Formula; Space group; Case; Method; Lowest optical phonon frequency at Γ (imaginary shown as negative) [cm-1]
HgBe3S3Se; R3m; +1% uniaxial strain along [11-20]; GGA-PBEsol; 36.12